First-principles data

Compound; Symmetry; Functional; Energy separation ΔE to the next valence band [eV]
C8H2O4F4·2H2O; P21/c, #14; r²SCAN+rVV10; 0.10
LiTl2TbCl6; P21/c, #14; r²SCAN+rVV10; 0.00
C28H20N4O10; P-1, #2; r²SCAN+rVV10; 0.04
C18H13FO2; P21, #4; r²SCAN+rVV10; 0.20